Simulation summary

AuCaZn3, slab model of the (100) surface, around 8 angstroms thick, outermost gold swapped out for copper by HSE → work function Φ 3.5 eV